First-principles data

formula & symmetry & functional & E_f [eV atom⁻¹] \\
\hline
RbGeBr2I & P4/mmm & PBE+SOC & -1.1 \\
V2CoCsO7 & P2/c & PBE+U & -2.1 \\
Hf2Ti2CN3 & R-3m & PBE & -1.5 \\
Cu2Li7N3 & R-3m & PBE+D3 & -0.4 \\